At the AM05 level, Cs3Rb2AuBiSb [R3m] shows a calculated VBM–CBM gap of 0.54 eV. At the r2SCAN meta-GGA level, YPdCd [P-62m] shows a calculated VBM–CBM gap of 0.00 eV. At the PBEsol+DMFT level, MnGeTe4 [C2/m] shows a calculated VBM–CBM gap of 0.00 eV. At the TASK level, Nb2O5 [Pmma] shows a calculated VBM–CBM gap of 2.19 eV. In experiments on Nb2O5 (amorphous), the band gap is 3.4 eV. At the vdW-DF2 level, Ga4Al2PSb5 [P3m1] (+0.75% uniaxial strain parallel to [1-100]) shows a calculated VBM–CBM gap of 0.00 eV. According to HSE06+D3(BJ), AsOF [Pnma] has a calculated VBM–CBM gap of 5.40 eV. According to HSE06 hybrid DFT, Zn4Cu3 [I4/mmm] (-3% uniaxial strain parallel to [110]) has a calculated VBM–CBM gap of 0.00 eV. According to r2SCAN meta-GGA, Pb4Al6O12Te [I-43m] has a calculated VBM–CBM gap of 2.74 eV. According to HSE06 hybrid DFT, ScNiO3 [R-3c] has a calculated VBM–CBM gap of 0.00 eV. At the HSE06 hybrid DFT level, Ge2STe3 [P-3m1] shows a calculated VBM–CBM gap of 0.00 eV. At the BLYP level, Tl3GaAlSb5 [Imm2] ((010)-plane biaxial strain: -1.6%) shows a calculated VBM–CBM gap of 0.00 eV. At the GGA-PBEsol level, SiC2N4 [Pn-3m] ((001) in-plane biaxial strain of +3%, no out-of-plane cell relaxation) shows a calculated VBM–CBM gap of 4.10 eV. At the HSE06 hybrid DFT level, MoVTe4 [P-3m1] shows a calculated VBM–CBM gap of 0.50 eV. At the evGW0@r2SCAN level, C12H24N2S2 [P-1] (at 4.5 GPa) shows a calculated VBM–CBM gap of 4.27 eV. According to GGA-PBEsol, Zn2Cd2SSeTe2 [Amm2] ((001)-plane biaxial strain: -1.6%) has a calculated VBM–CBM gap of 0.40 eV. At the MS-B86bl level, Fe4NiGa2 [R-3m] (-1.5% biaxial strain in the (0001) plane) shows a calculated VBM–CBM gap of 0.00 eV. According to EV93, C16H8N2 [P-1] (P = 3 GPa) has a calculated VBM–CBM gap of 1.35 eV. At the vdW-DF-cx level, 1T-PtS2 (+2.25% shear deformation between [1-100] and [0001]) (remark: doubtful: it relaxed to a cell whose proportions differ from the given one's by over 8%) shows a calculated VBM–CBM gap of 0.00 eV. Measurements on unstrained PtS2 (P-3m1) find a band gap of 0.95 eV. At the optB88-vdW level, double perovskite LiLa2NbO6 shows a calculated VBM–CBM gap of 3.44 eV. According to vdW-DF2, monoclinic ZrO2 [P2_1/c] has a calculated VBM–CBM gap of 3.50 eV. Experiment gives ZrO2 (P21/c) a band gap of 5.83 eV (monoclinic, direct). At the HSE06@PBE level, YAlN2 [C2/m] shows a calculated VBM–CBM gap of 2.11 eV. According to PBEsol+DMFT, Nb2Ir5Mn [Amm2] has a calculated VBM–CBM gap of 0.00 eV. According to HSEsol, Ti4CoCu8Al3 [P4/mmm] (P = 8 GPa) (remark: doubtful: the cell isn't fully relaxed) has a calculated VBM–CBM gap of 0.00 eV. At the evGW0@r2SCAN level, Ba2ZnO3 [Immm] (+2% uniaxial strain parallel to [100]) shows a calculated VBM–CBM gap of 2.06 eV. At the DFT-LDA level, Cs2BaSrTe2F2 [P4mm] (P = 6 GPa) shows a calculated VBM–CBM gap of 1.12 eV. According to B1WC, SiGe [P4122] has a calculated VBM–CBM gap of 1.04 eV. Measurements on Si0.5Ge0.5 (alloy, amorphous) find an optical gap of 1.43 eV (film, hydrogenated a-Si,Ge:H, about 50 at.% Ge, magnetron sputtered, Tauc plot). At the HSE06 hybrid DFT level, Ni2Si [Pnma] (+2% uniaxial strain along [010], other dimensions held) shows a calculated VBM–CBM gap of 0.00 eV. In experiments on unstrained Ni2Si (Pnma), the band gap is 0 eV (metallic, no gap). According to SCAN, Co3Si [Pm-3m] has a calculated VBM–CBM gap of 0.00 eV. Experimentally, Co3Si (phase not stated) has a band gap of 0 eV (metallic, no gap). At the optB88-vdW level, Nb5Te4 [I4/m] shows a calculated VBM–CBM gap of 0.00 eV. According to r2SCAN+rVV10, CoCuAs [F-43m] has a calculated VBM–CBM gap of 0.00 eV. According to GGA-PBEsol, Co2NiAl [Fm-3m] has a calculated VBM–CBM gap of 0.00 eV. According to DFT-LDA, V5CrMn6 [Immm] has a calculated VBM–CBM gap of 0.00 eV.